Within HSE06, Li₂PbO₃ (lithium metaplumbate) (C2/c) is found to have a theoretical minimum direct energy gap of 3.16 eV, a theoretical band-gap energy (incl. SOC) of 3.16 eV, a density ρ of 6.91 g/cm³ and an energy relative to the most stable decomposition products of 10 meV per atom. Ba₃In₂O₅F₂ (I4/mmm) was studied in HSE06, where its theoretical minimum direct energy gap equals 4.30 eV and its theoretical band-gap energy (incl. SOC) equals 3.22 eV. Within HSE06, AgCuGa₂Te₂S₂ (C2) is found to have a theoretical minimum direct energy gap of 1.39 eV. Within HSE06, KGaPH (P3m1) is found to have a theoretical minimum direct energy gap of 2.84 eV. Within HSE06, Mg₂CdZnSe₄ (I4̄2m) is found to have a theoretical minimum direct energy gap of 2.67 eV. Within HSE06, Y2O2Se (P-3m1) is found to have a theoretical minimum direct energy gap of 3.40 eV. Ag₂CdGeTe₃Se (Cm) was studied in HSE06, where its theoretical minimum direct energy gap equals 0.61 eV and its theoretical band-gap energy (incl. SOC) equals 0.44 eV. Within HSE06, Rb₂Cu₂SnTe₄ (C2/c) is found to have a theoretical minimum direct energy gap of 1.28 eV.